(0001)-oriented β-Si3N4 with a mixed surface termination of F (6.0 per nm²) and NH (6.0 per nm²), ligand transfer F* + HBr → Br* + HF, which hands Br to a top Si atom (originally bonded to 3 N and 1 F), 1.50 nm² cell by rev-vdW-DF2//r2SCAN+rVV10 (remark: not checked against measurements) => adsorption energy before reaction (negative if bound) -0.21 eV, energy of the separated products relative to the separated reactants 0.66 eV, ΔE_rxn (separated reactants → adsorbed products, before desorption) 0.45 eV, product desorption energy 0.21 eV
OH-terminated α-cristobalite SiO2(101) with 4.9 OH nm⁻² as single silanols, reaction Ge-O-H* + ZnEt2 → Ge-O-ZnEt* + C2H6 (next cycle's ligand exchange; following O-H* + GeCl4 → O-GeCl3* + HCl and then O-GeCl3* + H2O → O-GeCl2(OH)* + HCl and then O-GeCl2(OH)* + H2O → O-GeCl(OH)2* + HCl and then O-GeCl(OH)2* + H2O → O-Ge(OH)3* + HCl; the grafted Ge is bonded to one O of the surface), 1.63 nm² cell by HSE06-D3(BJ)//r2SCAN+rVV10 with a CCSD(T) cluster correction (remark: not checked against measurements) => reactant adsorption energy (negative if bound) -0.79 eV
slab of Ge(100)-(2×1) with one SH and one H bonded to every dimer, SH lining one side of the row and H the other, etch step (*Ge)2(*GeH)Ge(SH) + HF(g) → (*Ge)2(*GeH)GeF + H2S(g) (HF replacing SH), at the Ge that starts bonded to S at 2.27, Ge at 2.45, Ge at 2.46 and Ge at 2.51 Å, whose 2.27 Å bond breaks, 1.28 nm² cell by r2SCAN+rVV10 (remark: not checked against measurements) => reactant adsorption energy (negative if bound) -0.51 eV, E_rxn (non-interacting products minus non-interacting reactants) 0.14 eV, ΔE (separated reactants → adsorbed products) -0.14 eV, desorption energy of the gas-phase product 0.28 eV
bare Si(111) 2×2 surface with Si adatoms, reaction Si3H8(g) → SiH(SiH3)2* + H* (dissociative adsorption; SiH(SiH3)2 goes to the Si adatom and H to the Si rest atom) at an adatom and the nearest rest atom (bare Si and bare Si), 1.54 nm² cell by HSE06-D3(BJ)//r2SCAN+rVV10 (remark: not checked against measurements) => reactant adsorption energy (negative if bound) -0.63 eV, E(product) − E(separated reactants) -2.48 eV
OH-terminated α-Al2O3(0001) with a bridging-OH coverage of 15.3 per nm², reaction O-AlMe2* + N2O → O-AlMe(OMe)* + N2 (oxidant's insertion; following O-H* + AlMe3 → O-AlMe2* + CH4; the grafted Al is bonded to one O and one OH of the surface), 1.37 nm² cell by rev-vdW-DF2//r2SCAN+rVV10 (remark: not checked against measurements) => adsorption energy before reaction (negative if bound) -0.30 eV, reaction energy with both reactants and products at infinite separation -3.03 eV, E(separated products, best site found) − E(separated reactants) -3.31 eV, ΔE_rxn from the separated reactants to the adsorbed products, prior to desorption -3.20 eV, desorption energy of the gaseous product 0.17 eV